Q: What does r²SCAN give for tetragonal Sm₂O₅ (P4/mbm)?
A: The volume per atom is 14 Å3/atom.

Q: What does r²SCAN give for tetragonal Ir₂KAs₂ (I4/mmm)?
A: The volume per atom is 22 Å3/atom.

Task: estimate the r²SCAN result for CaLa2ZrO6 (P21/c).
Answer: formation energy from the elements -3.7 eV/atom

Q: What does GGA-PBE give for tetragonal CuCaN (I4/mmm)?
A: The mass density is 3.96 g/cm³, the formation energy ΔE_cp relative to the most competing phases is -50 meV/atom, the E_coh is 4.10 eV/atom and the density of states at the Fermi level is 0.09 per eV per atom.